We ran r²SCAN on Ti4PdCu (Cmmm, no. 65) and found that its R at λ = 450 nm is 60 %, its R at λ = 550 nm is 63 %, its R at λ = 633 nm is 61 % and its R at λ = 650 nm is 62 %.
When Y2FeC2 (C2/m, no. 12) is calculated with r²SCAN, the net magnetization is 0.0 μB/atom.
When Cs3TlV2Cl9 (C2/m, no. 12) is calculated with r2SCAN+U+rVV10, the theoretical energy band gap is 0.2 eV.
When Rb2RuCl6 (Fm-3m) is calculated with r2SCAN+rVV10, the average volume per atom is 26 Å³ per atom.
When Li4Sm3Ge4 (Immm) is calculated with r²SCAN, the shear modulus of elasticity is 50.4 GPa, the elastic modulus (E) is 120 GPa, the negative ratio of transverse to axial strain is 0.19, the volumetric mass density is 5.93 g cm⁻³, the K is 62.8 GPa and the universal anisotropy factor A_U is 0.37.
When LaMg2Ga4 (Immm) is calculated with r²SCAN, the absorption cross section per unit volume of a small sphere in water from 400 to 700 nm is 13 μm²/μm³ and the absorption cross section per unit volume of a small sphere in water from 700 to 1350 nm is 5.7 μm²/μm³.
We ran r²SCAN on NbInSb (Fddd) and found that its Re ε_r at 633 nm wavelength is 14 and its absorptive part ε_2 of the complex permittivity for 633 nm light is 26.
We ran r2SCAN+rVV10 on KLiUSe3 (Cmcm) and found that its plasma energy is 1.44 eV, its root-mean-square Fermi velocity is 2.41 ×10⁵ m/s, its ρ·λ is 64.5 ×10⁻¹⁶ Ω m², its smallest intraband plasma frequency is 0.20 eV, its highest plasma frequency ω_p in any direction is 1.92 eV and its product of bulk resistivity and mean free path (ρ_0λ) along the optimal axis is 40.5 ×10⁻¹⁶ Ω m².